According to ωB97M-V/SMD//B3LYP-D4, the aqueous cleavage of the Ge-H bond of Ge(GeH3)3-H (a cluster model of germanium) by HF (3 further explicit waters, etchant at 1 mol/L, direct path with no adduct) (remark: this method missed its lab check; the change with temperature is unreliable; ωB97M-V's barriers for Ge and SiGe are far above those from measured etch rates) has a largest free energy barrier at 80 °C measured from the reactants or any preceding minimum of 157.4 kJ/mol and a log10 k (Eyring, per bond, k in s⁻¹, 80 °C, 1 M etchant) of -10.4. According to rev-vdW-DF2, Cp adsorbed on Mo(110) has a minimum adsorbate–surface C–Mo distance of 2.24 Å and a longest carbon-carbon bond length in the adsorbate of 1.50 Å. According to ωB97M-V//PBE0-D3(BJ), the gas-phase reaction LiCl → Li + Cl (remark: not checked against measurements) has a DH_298 (bond dissociation enthalpy) of 471.3 kJ/mol, a ΔGr at 298 K and 1 bar of 444 kJ/mol, a ΔGr at 500 K and 1 bar of 425 kJ/mol and a ΔGr at 700 K and 1 bar of 406 kJ/mol. According to r2SCAN, the Σ9 (221)[1-10] symmetric tilt grain boundary in CsCl-type NiAl (tension along z (GB normal) at 0 K, εxx = εyy = 0, 56-site bicrystal, min. width 4.0 Å, inter-GB distance 14 Å, ENCUT = 450 eV, εzz referred to the pure bicrystal length, σzz > 0 for tension) (remark: a lower structure of the boundary may exist; not fully relaxed) has an axial stress at an applied strain of 21% of 15.5 GPa. According to PBEsol, the Σ41 (443)[1-10] symmetric tilt grain boundary in fcc Cu (remark: the same calculation in r2SCAN missed its lab check; a lower structure may exist; may depend on the cell's size) has a grain boundary energy per unit area of 0.651 J m-2. At the optB88-vdW//rev-vdW-DF2 level, Si2Cl6 adsorbed on Si-terminated NiSi2(111) (remark: the same calculation in rev-vdW-DF2 missed its lab check on binding energies) shows a ΔG_ads (harmonic approximation, 200 °C, 10 Pa) of 0.66 eV, a ΔG_ads (harmonic approximation, 300 °C, 10 Pa) of 0.92 eV and a ΔG_ads (harmonic approximation, 400 °C, 10 Pa) of 1.17 eV. At the HSE06 level, an aluminum–oxygen divacancy (V_Al–V_O) in sapphire (aluminum oxide) (global-minimum configuration found for each charge state) (remark: not checked against measurements) shows a change in charged-state formation energy at EF = VBM, q = -1, hydrostatic ΔV/V = -1.5% of 99 meV, a change in charged-state formation energy at EF = VBM, q = -1, hydrostatic ΔV/V = +1.5% of -116 meV, an E_form(ε_biax = -2%) − E_form(ε_biax = 0), (001) plane, q = -1, EF = EV of 38 meV, an E_form(ε_biax = +2%) − E_form(ε_biax = 0), (001) plane, q = -1, EF = EV of -429 meV, a change in defect formation energy at -1% strain under uniaxial stress along [100] for charge state -1, most favorable orientation, Fermi level at the VBM of -38 meV and a change in defect formation energy at +1% strain under uniaxial stress along [100] for charge state -1, most favorable orientation, Fermi level at the VBM of -109 meV. According to r2SCAN+rVV10//rev-vdW-DF2, the reaction HCOOH* → CHOH* + O* on Ru(0001) precovered with 1.3 (EtCp) per nm² (1.59 nm² cell) (remark: the same calculation in rev-vdW-DF2 missed its lab check on clean surfaces' barriers; any barrier to entering the layer is left out) has a transition-state energy relative to the gas-phase reactant of -0.37 eV.